Simulation summary

compound & space group & system & theory & remark & result \\
\hline
amorphous SiO$_{2}$ with 4.1 OH/nm² & - & gain peak (mostly the antisymmetric C-H stretch of CH3 bonded to N; the lower in wavenumber of 2 such) in the infrared difference spectrum (after less before, reacting groups only, field normal to the surface, 20 cm-1 line width) of the step O-H* + O-Hf(NEtMe)3* → (O)2Hf(NEtMe)2* + HNEtMe (earlier: Hf(NEtMe)4 binds at O-H and loses NEtMe as HNEtMe), 1.5 nm² cell & r²SCAN+rVV10 & such values missed their lab check in r2SCAN+rVV10; one small patch, and a learned potential made the glass; the product may have lower forms & harmonic normal-mode frequency 2992 cm⁻¹ \\
zinc-blende GeSi & F-43m & Sr on Si's site & r2SCAN meta-GGA & - & minimum Sr–Ge interatomic distance in charge state +1 2.80 Å; strontium displacement from the lattice site in the +1 charge state 1.26 Å; minimum Sr–Ge interatomic distance in charge state 0 2.78 Å; strontium displacement from the lattice site in the 0 charge state 1.22 Å; minimum Sr–Ge interatomic distance in charge state -1 2.80 Å; strontium displacement from the lattice site in the -1 charge state 1.21 Å \\
amorphous HfF$_{4}$ & - & reaction Hf(C2H5)2* + F* + Zn(C2H5)2(g) → Hf(C2H5)3* + ZnF(C2H5)(g) at a top Hf atom (originally bonded to 6 F), 1.39 nm² cell & HSE06-D3(BJ)//r²SCAN+rVV10 & not checked against measurements; one site of one small amorphous model & reaction energy for uptake of the ligand 1.69 eV \\
amorphous InGaZnO_x (In/Ga/Zn molar ratio 5/1/6) & - & O atom (neighbours Ga at 1.81 Å (which has 3 O), Zn at 2.01 Å (5 O), Zn at 2.03 Å (4 O), Zn at 2.42 Å (5 O); 2.6 Å from the defect) at an O vacancy (charge +1; the missing O was bonded to 2 In and 1 Ga; nearest metals Ga at 1.6 Å, In at 2.0 Å, Zn at 3.2 Å, Zn at 3.3 Å and In at 3.3 Å) & HSE06 on r²SCAN geometries & a learned potential made the glass; this form is never the stable one in HSE06 & integrated s spin density within the atom's PAW sphere 0.003 electrons; atomic p spin population (PAW sphere) 0.054 electrons \\
bare Ru(0001) surface & - & surface Ru atom (bonded to 9 Ru, and to C of the adsorbate; level with the adsorbate-free surface's top heavy atom; one of 3 alike) beside the adsorbed product of the step Ru(dmbd)(CO)3 → Ru(dmbd)(CO)2* + CO* (dmbd = 2,3-dimethylbutadiene), coverage 0.99 per nm² & r²SCAN on r²SCAN+rVV10 geometries & the product may have lower forms & Bader effective charge of ruthenium in the ground state 0.08 e; QTAIM charge of Ru in the presence of the core hole, including the hole's charge -0.21 e; initial-state Ru 3d5/2 CLS range over like atoms (max − min) 0.07 eV \\
H-terminated Si(110) (one H per surface Si atom) & - & recoil ejection of SiH from the surface, kick 50° from the outward normal at a random open azimuth to the group SiH as a whole, which has 3 Si-Si bonds to the surface and whose Si lies 1.22 Å below the highest atom, 1.25 nm² cell at 0 K & r²SCAN+rVV10 on r²SCAN geometries & the same calculation in r2SCAN missed its lab check on differences between elements' cohesive energies & neutral SiH removal energy at frozen geometry 7.47 eV \\
TiO$_{2}$ in its rutile form & - & (001) film at +3% biaxial strain, space group I-4, the ideal rutile cell's axes a ≤ b, single domain at 0 K and fixed strain & DFT-LDA & the same calculation in r2SCAN+rVV10 missed its lab check; undoped rutile TiO2 comes out much too soft & Tr(ε$_{static}$)/3 166; static out-of-plane permittivity 254; static dielectric constant ε$_{0}$ in the a direction 122; static permittivity ε$_{b}$ 122; static relative permittivity along the c axis 254 \\
porous organosilica glass (SiCOH) with Me/Si = 2/3 (simulation cell: Si$_{27}$C$_{18}$O$_{45}$H$_{54}$) & - & one H2 molecule, at one cell's bottleneck, centred 2.77 Å from the nearest atom of the undisturbed glass, closest contact H to H 2.72 Å, at the transition state & r²SCAN+rVV10 & the glass is a bond-switching model; the top is approximate, as no saddle converged & largest harmonic wavenumber of the guest species with the host immobilized 4390 cm⁻¹; harmonic wavenumber ν̃ of the 2nd highest guest mode in a rigid glass matrix 160 cm⁻¹ \\
ordered GeSe$_{0.75}$S$_{0.25}$ & P-1 & Al interstitial, an ordered alloy, with the pure elements as reservoirs & rev-vdW-DF2 with HSE06 band edges & a lower state may be missing; not checked against measurements & energy of defect formation with the Fermi level at the gap centre 0.69 eV; favored charge state for the Fermi level at the gap center 1 e \\
amorphous InGaZnO$_{4}$ quenched at 270 K/ps & - & O atom (bonded to 1 In and 2 Ga; 3.01 Å from the defect) at interstitial H (charge -1; as a hydroxyl; nearest metals Zn at 2.5 Å, Ga at 2.8 Å, In at 2.9 Å, Zn at 3.0 Å and Ga at 3.1 Å) & LAK on r²SCAN geometries & such values missed their lab check; a learned potential made the glass; metals trap two of the electrons, and in HSE06 such forms are almost never as stable as charge +1; includes a lasting rearrangement of the glass & C_Q(¹⁷O) 4.74 MHz \\
Cr + Ir system (two neutral atoms in free space) & - & lowest electronic state found, spin-unrestricted & scalar-relativistic r²SCAN & - & ⟨S**2⟩ at r = 0.3 Å 3.77; ⟨S**2⟩ at r = 0.35 Å 3.76; ⟨S**2⟩ at r = 0.4 Å 0.76; ⟨S**2⟩ at r = 0.45 Å 0.75; ⟨S**2⟩ at r = 0.5 Å 3.76; ⟨S**2⟩ at r = 0.6 Å 8.75 \\
reaction SiHI* → SiI* + H* on CsCl-type RuSi(110) & - & - & non-spin-polarized r²SCAN+rVV10//rev-vdW-DF2 & the same calculation in rev-vdW-DF2 missed its lab check; these minima needn't be the lowest & forward barrier height from the neighbouring reactant-side minimum to the transition state 0.312 eV; reverse barrier from the local minimum just after the transition state 0.294 eV \\